Simulation summary

Q: What does r2SCAN give for the MnGaSn(0 0 1) surface (I4/mmm) (18.3 Å thick layer)?
A: The computed E_gap is 0.00 eV.

Task: estimate the LDA result for the (001) surface of CaMgF4 (C2/c) (7.8 Å film).
Answer: computed E_gap 5.92 eV

Task: estimate the HSE06 result for the (100) surface of CSi7 (C2/m) (7.5 Å film).
Answer: computed E_gap 0.00 eV

Q: What does r2SCAN give for the FeSi2(1 0 1) surface (P4/mmm) (4.8 Å thick layer)?
A: The computed E_gap is 0.00 eV.
When bulk FeSi2 (β, Cmce) is measured, the band gap is 0.87 eV (pseudo-direct, approximate).

Q: What does AM05 give for the SrNiCu2(11-20) surface (R3m) (8.2 Å thick layer)?
A: The computed E_gap is 0.00 eV.

Q: What does PBEsol give for the rhombohedral DyOF(0001) surface (12.6 Å thick layer)?
A: The computed E_gap is 0.00 eV.

Q: What does r2SCAN+rVV10 give for the IrCo2Al4(0001) surface (R-3m) (6.5 Å thick layer)?
A: The computed E_gap is 0.00 eV.

Q: What does PBEsol give for a (11-20) slab of RbScS2 (~10 Å thick)?
A: The computed E_gap is 1.59 eV.